Computed values

compound  symmetry  case  method  mean of the two principal surface stresses (tension positive) [N/m]
CuP10  P-1, no. 2  (-111) facet, P-terminated, with 2 Cu beneath  r²SCAN+rVV10  0.1